{"compound": "AlN", "system": "O_N–Si_Al center, charge -1, spin 1/2, about Cs symmetry, nucleus: Al with 4 N at 1.88 to 1.90 Å, 3.26 Å from the atom with the most spin, mean of 2 alike", "method": "HSE06", "quadrupole coupling eQVzz/h of ²⁷Al [MHz]": 2.22, "field-gradient asymmetry η": 0.53, "net spin on the atom (in its Voronoi cell) [electrons]": 0.011, "net s spin on the atom (in its PAW sphere) [electrons]": 0.003, "net p spin on the atom (in its PAW sphere) [electrons]": 0.004, "net d spin on the atom (in its PAW sphere) [electrons]": 0.001}